Simulation summary

Formula, Space group, Case, Method, Remark, Result
Rb2TeO2F4, -, "(110) film, thickness ≈ 10 Å, indexed as {10-10} in the underlying hexagonal cell", DFT-HSE06, -, ionization potential 7.13 eV
Nb3Au2, I4/mmm, -, DFT-HSE06, -, calculated band gap 0.00 eV
PtIr2, #139, -, optB88-vdW, -, calculated band gap 0.00 eV
Nb4Ir4Ga2BiSb, I-4, -, DFT-PBEsol, -, hole mass (harmonic mean over directions) 0.397 m_e; shear modulus (Hill average) 70.22 GPa; Young's modulus (Hill average) 187.1 GPa; highest zone-centre vibration of the computed cell 253.9 cm⁻¹; energy of mixing from Nb2Ir2GaBi and Nb2Ir2GaSb in the I-42d structure 1.568 meV/atom; Poisson's ratio (Hill average) 0.332
Fe2Co3PdPt, Cm, -, PET-OMat-S (machine-learned potential), -, shear modulus (Hill average) 55.01 GPa; Young's modulus (Hill average) 145.7 GPa; highest zone-centre vibration of the computed cell 238.7 cm⁻¹; energy of mixing from Fe2Co3Pt2 and Fe2Co3Pd2 in the C2/m structure -1.568 meV/atom; Poisson's ratio (Hill average) 0.324; longitudinal speed of sound in a polycrystal 4.357 km/s
Co9Fe, #187, "substitutional Ni on the Co site (Ni_Co) (site 5 of 5), 11.1% Ni doping", DFT-r2SCAN, -, net spin moment of the cell 17.76 μB; largest spin moment on one atom 2.852 μB
CuRh2, #164, "substitutional Zn on the Cu site (Zn_Cu), site fraction 1/9", r²SCAN+rVV10, -, substitution energy -0.78 eV
AgNaC2, #123, "neutral Ag-on-Na antisite defect (Ag_Na), supercell of 32 atoms", DFT-HSE06, -, calculated widest gap near the Fermi level 1.724 eV; calculated gap between filled and empty levels 1.724 eV
w-BN, P63mc, "In substituting for B, 1 in 36", DFT-PBEsol, doubtful: the cell isn't fully relaxed, substitution energy 9.63 eV
ZnPd6Mo, #123, "neutral Mo-on-Zn antisite defect (Mo_Zn), supercell of 32 atoms", GAM, -, density of states within about 0.4 eV of the Fermi level 0.868 states/eV per atom
Al5NiPdCa, #44, "(010) surface plane, 10.9 Å slab", DFT-HSE06, -, calculated band gap 0.00 eV
In2Se, P63/mmc, "(0001) surface, 16.9 Å film", DFT (LDA), doubtful: it includes the strain energy of another functional's geometry, surface energy 0.37 J/m²
KGdTe4, P4/nbm, "(100) surface, 10.1 Å film", DFT-HSE06, -, net magnetic moment 1.17 μB per atom
Cd2AgCu3Ge2S4Se4, #5, -, SCAN0, -, calculated band gap 2.05 eV
ordered PtS0.5Se1.5, #6, -, vdW-DF2, -, calculated band gap 0.00 eV
AlIn6Mg5, #71, "(001) surface plane, 13.6 Å slab", PET-OMAD-S (machine-learned potential), -, surface energy 0.56 J/m²
zircon-type LuVO4, I41/amd, "Cd substituting for Lu, 1 in 8", vdW-DF2, -, net spin moment of the cell 0.936 μB; largest spin moment on one atom 0.054 μB
2H-CrS2, P63/mmc, "Bi substituting for Cr, 1 in 8", rVV10, -, largest spin moment on one atom 1.204 μB
Hf2PSe, R3m, "(11-20) surface, 5.4 Å film", vdW-DF3-opt2, -, work function 4.05 eV
AlTa4Ge, #124, -, DFT-r2SCAN, -, lattice constant a 6.273 Å; lattice constant c 5.154 Å
PbCr2Tl2O8, #166, "substitutional Co on the Cr site (Co_Cr), site fraction 1/4", r²SCAN+rVV10, -, substitution energy 6.08 eV
SiC2N4, #224, "substitutional Re on the Si site (Re_Si), site fraction 1/8", DFT-HSE06, -, calculated widest gap near the Fermi level 1.692 eV; calculated gap between filled and empty levels 1.107 eV; net spin moment of the cell 1 μB; largest spin moment on one atom 0.327 μB
Sn2PdMg2, #141, -, PET-OMAD-S (machine-learned potential), -, volume 21.3 Å³ per atom
BaRhPtIn2, P4/nmm, "(100) surface, 7.0 Å film", DFT-HSE06, doubtful: it includes the strain energy of another functional's geometry, surface energy 0.86 J/m²